AlAs₁₋ₓPₓ (x = 0.4375)/GaAs₁₋ₓPₓ (x = 0.1875) heterostructure (substrate: GaAs(001)) | HSE06 + SOC | conduction band offset of GaAs₀.₈₁₂₅P₀.₁₈₇₅ with respect to AlAs₀.₅₆₂₅P₀.₄₃₇₅ 0.217 eV | valence band offset of AlAs₀.₅₆₂₅P₀.₄₃₇₅ with respect to GaAs₀.₈₁₂₅P₀.₁₈₇₅ -0.671 eV | calculated bandgap of AlAs₀.₅₆₂₅P₀.₄₃₇₅ 1.91 eV | calculated bandgap of GaAs₀.₈₁₂₅P₀.₁₈₇₅ 1.46 eV
NaInS₂(101̄4) with a SrPd₂(100) overlayer | r2SCAN+rVV10 (remark: this method failed a lab check: work of separation) | separation work 1.23 J/m2
Fm-3m TiC(100) on P-4m2 AlInP2(100) [zincblende (110)] | r2SCAN+rVV10 (remark: this method failed a lab check: work of separation) | separation work 1.27 J/m2
NaInSe₂(011̄2) with a RbHoSe₂(0001) overlayer, lattice match 2 | r2SCAN+rVV10 | separation work 0.352 J/m2 | shortest nearest-neighbour distance across the interface 3.56 angstrom | interfacial dipole -3.12 eV
Mo₂C(010)/AlF₃(011̄2) | r2SCAN+rVV10 with HSE06 band edges (remark: this method failed a lab check: a barrier's change between two metals on one substrate) | electron injection barrier 3.36 eV | hole injection barrier 7.38 eV
vertical PbO/SnSe heterostructure of monolayers | r2SCAN+rVV10 with HSE06 band edges (remark: this method failed a lab check: barrier for holes) | valence band offset of SnSe with respect to PbO 0.861 eV
YH₂(111)/GeS(100) | r2SCAN+rVV10 with HSE06 band edges (remark: this method failed a lab check: a barrier's change between two metals on one substrate) | electron injection barrier 0.133 eV | hole injection barrier 1.56 eV
YNiSb(110) on a KBr(110) substrate, lattice match 3 | r2SCAN+rVV10 with HSE06 band edges | valence band offset of YNiSb with respect to KBr 4.37 eV | conduction band offset of YNiSb with respect to KBr -0.748 eV
GaN channel with an amorphous Al₀.₇P₀.₃O₁.₈ dielectric | r²SCAN (remark: a learned potential made the glass) | insulator density 2.42 g/cc | ion-clamped dielectric constant of the insulator 2.25
R-3c Ba3W2O9(01-12) on Fm-3m Cs2PbCl6(110) | r2SCAN+rVV10 | separation work 0.208 J/m2 | shortest nearest-neighbour distance across the interface 3.09 angstrom | interfacial dipole 0.137 eV
tetragonal BaTiO₃(110) with a NiSi(001) overlayer | r2SCAN+rVV10 (remark: this method failed a lab check: work of separation) | separation work 1.50 J/m2
Zn₂SnO₄(101) [spinel (111)] on a rhombohedral MoS₂(0001) substrate | r2SCAN+rVV10 with HSE06 band edges | valence band offset of Zn₂SnO₄ with respect to MoS₂ -0.171 eV | conduction band offset of Zn₂SnO₄ with respect to MoS₂ 1.23 eV